With CCSD(T)//ωB97X-D3(BJ), we obtain for electron-impact ion-pair formation from gas-phase SiF3(OAc) giving SiF2(OAc)⁺ and F⁻ (remark: not checked against measurements) a reaction threshold energy from thermochemistry at 0 K of 10.15 eV.